Calculated properties

| compound | symmetry | functional | energy of mixing from SnO and GeO in the P213 structure [meV/atom] |
|---|---|---|---|
| rhombohedral ordered Sn$_{0.75}$Ge$_{0.25}$O | R3, no. 146 | rMS-RPBEl | -7.397 |
| monoclinic ordered Sn$_{0.5}$Ge$_{0.5}$O | P2$_{1}$, no. 4 | rMS-RPBEl | -10.95 |